Computed values

We ran PBEsol ΔSCF on r²SCAN+rVV10 geometries on a surface Hf atom (bonded to 4 F and 4 O; 2.3 Å below the adsorbate-free surface's top heavy atom) beside intact adsorbed HF on monoclinic HfO<sub>2</sub> (-111) surface after fluorination (18.3 × 10¹⁴ F atoms/cm²) (at a coverage of 0.76/nm²) (remark: its lab check passed, but had no case like this; the surface is metastable, as it has a lower form; a bond of the surface opens; less sure for a transition metal in a compound) and found that its binding energy offset of the hafnium 4f7/2 photoemission peak from the substrate's own peak is 1.18 eV.

When a Zn atom (bonded to 2 O at 1.96 to 2.06 Å and 1 Hf at 3.06 Å; 1.5 Å from the defect's centre; 1.0 Å into the amorphous In3GaZn2O8 from the interface) at an O vacancy (charge 0; 0.1 Å into the amorphous HfO2 from the interface) in a stack of amorphous HfO2 on amorphous In3GaZn2O8 is calculated with PBEsol ΔSCF on HSE06 geometries (remark: atoms' shifts narrowly missed their lab check; one small model of the interface), the Zn 2p chemical shift relative to the same atom in the absence of the defect is -0.26 eV, the initial-state contribution to the Zn 2p core-level shift relative to the same atom without the defect is 0.45 eV and the final-state contribution to the Zn 2p core-level shift relative to the same atom without the defect is -0.71 eV.

When the conversion of surface-bound HCOOH to surface-bound COOH and one H adatom on Rh(111) with acac preadsorbed at an areal density of 1.9 nm⁻² (1.57 nm² cell, acac: acetylacetonate) is calculated with optB88-vdW//rev-vdW-DF2 (remark: the same calculation in rev-vdW-DF2 missed its lab check on clean surfaces' barriers; any barrier to entering the layer is left out), the energy of the activated complex relative to the reactant in the gas phase is -0.40 eV.

We ran transition-state theory on r²SCAN+rVV10 on the reaction Zn-O-H* + Sn(NMe2)4 → Zn-O-Sn(NMe2)3* + HNMe2 (next cycle's ligand exchange; following O-H* + ZnMe2 → O-ZnMe* + CH4 and then O-ZnMe* + H2O → O-Zn(OH)* + CH4; the grafted Zn is bonded to one O and one OH of the surface) on α-cristobalite SiO<sub>2</sub>(101) surface with 4.9 single silanol groups/nm² (simulation cell of area 1.63 nm²) (remark: this method missed its lab check on barriers; the barrier may be largely the molecule's release from another site; the products lie above the transition state) and found that its log10 of the rate constant (s⁻¹) for reaction from the adsorbed state at 100 °C is 8.4, its log10 of the rate constant (s⁻¹) for reaction from the adsorbed state at 200 °C is 9.2, its log10 of the rate constant (s⁻¹) for reaction from the adsorbed state at 300 °C is 9.8 and its log10 of the rate constant (s⁻¹) for reaction from the adsorbed state at 400 °C is 10.2.

When a surface Ga atom (bonded to 5 O; 1.7 Å below the adsorbate-free surface's top heavy atom) beside reacted SiCl4 (split into Cl2Si (on O) and 2 × Cl (on Ga)) on bare (010) face of beta-Ga<sub>2</sub>O<sub>3</sub> (at a coverage of 0.73/nm²) is calculated with r²SCAN ΔSCF on r²SCAN+rVV10 geometries (remark: its lab check passed, but had no case like this; the surface is metastable, as it has a lower form; its calibration, in a metal, may not carry over; other products may be lower), the Ga 2p3/2 core-level binding energy (CLBE, from the surface's pre-adsorption vacuum level, aligned to one measured peak) is 1123.96 eV.

When a N–N defect pair (N<sub>O</sub>–N<sub>O</sub>) in zircon-type ZrSiO<sub>4</sub> (charge -1, spin 1/2, about C1 symmetry, nucleus: Si with 3 O at 1.62 to 1.63 Å and 1 N at 1.71 Å, 1.71 Å from the atom with the most spin) is calculated with hybrid DFT (HSE06) (remark: this charge is never the stable one), the integrated spin magnetization in the atom's Voronoi volume is 0.013 electrons, the spin-up minus spin-down s occupation in the atom's PAW sphere is -0.003 electrons, the PAW-sphere p spin population of the atom is -0.003 electrons and the atomic d spin population ρ<sub>d</sub> (PAW sphere) is 0.009 electrons.

We ran transition-state theory on r²SCAN+rVV10 on a single Re adatom on bare AlN(10-10) (remark: this method missed its lab check on barriers; assumes that the spin changes freely along the path; functionals disagree on its spin) and found that its adatom hop rate per path along the second-easiest diffusion direction at 25 °C is 9.9e-12 s⁻¹, its adatom hop rate per path along the second-easiest diffusion direction at 100 °C is 7.6e-07 s⁻¹, its adatom hop rate per path along the second-easiest diffusion direction at 250 °C is 0.29 s⁻¹ and its adatom hop rate per path along the second-easiest diffusion direction at 400 °C is 350 s⁻¹.

We ran r²SCAN ΔSCF on r²SCAN+rVV10 geometries on a C atom (bonded to O and 2 C, and to Mo of the surface; C-O 1.42 Å, C-C 1.47 to 1.51 Å, C-surface Mo 2.36 Å; one of 2 alike) of intact adsorbed Ru(acac)3 on pristine molybdenum (110) substrate (at a coverage of 0.65/nm²) (remark: not checked against measurements; partly dissociated, with a bond stretched by over 18%; at best metastable, as a reacted form is lower) and found that its shift in C 1s core ionisation energy (binding energy plus adsorbate-free surface work function) relative to carbon attached to 4 H in CH<sub>4</sub> gas is -0.78 eV, its initial-state C 1s binding energy shift (vs. C bound to 4 H in gaseous CH<sub>4</sub>, work function of the adsorbate-free surface added) is 3.71 eV and its final-state (FS) term of the C 1s CLS (ref. C bound to 4 H in CH<sub>4</sub> gas, adsorbate-free surface WF added) is -4.49 eV.

When the reaction O-H* + O-Zr(OH)3* → (O)2Zr(OH)2* + H2O (condensation; following O-H* + ZrCl4 → O-ZrCl3* + HCl and then O-ZrCl3* + H2O → O-ZrCl2(OH)* + HCl and then O-ZrCl2(OH)* + H2O → O-ZrCl(OH)2* + HCl and then O-ZrCl(OH)2* + H2O → O-Zr(OH)3* + HCl; the grafted Zr is bonded to one O and two OH of the surface) on hydroxylated α-Al2O3(0001), with 15.3 bridging OH per nm² (1.37 nm² cell) is calculated with HSE06-D3(BJ)//r²SCAN+rVV10 (remark: not checked against measurements), the reaction energy to the separated products is 1.32 eV, the reaction energy, separated-product limit, at the best site found is 1.00 eV, the E<sub>adsorbed</sub> products − E<sub>reactants</sub>, before desorption is 0.33 eV and the desorption energy E<sub>des</sub> of the gaseous product is 0.98 eV.

When an extra Ru atom in amorphous W2N (relaxed from the largest voids, mean over sites) is calculated with RPBE on r²SCAN geometries (remark: the same calculation in r2SCAN missed its lab check; a learned potential made the glass; a lower path may be missing; an estimate, as the glass settled further at some sites; single hops understate the barrier to diffusion), the E<sub>sol</sub> at the saddle point of the easiest hop, referenced to bulk Ru is 2.10 eV.

When randomly distributed substitutional Ta on Al sites in aluminium (Fm-3m, cubic) (concentration of 2.9 per 100 host sites) is calculated with DFT-PBEsol, the typical Ta–Ta nearest-neighbor distance is 4.41 Å, the typical separation of Ta from its nearest Al neighbour is 2.79 Å and the typical Al–Al nearest-neighbor distance is 2.81 Å.

When a C–vacancy defect pair (C<sub>N</sub>–V<sub>N</sub>) in β-trisilicon tetranitride (P6<sub>3</sub>/m, hexagonal) (3-fold Si-coordinated N site (mean distance 1.73 Å) and 3-fold Si-coordinated N site (mean distance 1.74 Å), total magnetic moment 1 μB for q = -1 and 0 μB for q = -2, metastable configuration for q = -2) is calculated with HISS (remark: the pair isn't bound at some charges; such values missed their lab check), the emission FWHM at 0 K for electron capture in charge state -1 is 0.54 eV and the PL band width W(0 K) for hole capture by the -2 state is 0.58 eV.